Simulation summary

At the DFT-r2SCAN level, Zn substituting for B (site 1 of 2) in InAl3B2As6 [P1] (1 in 8) (remark: doubtful) shows an energy of substitution of -1.95 eV.